Simulation summary

With DFT-PBEsol, we obtain for Hf2ZrTiO8 (space group C222) a mean atomic volume of 13.3 Å^3/atom. With rSCAN, we obtain for a sheet of Tl2ClI (+1.5% biaxial strain in its plane) a calculated band gap of 2.63 eV.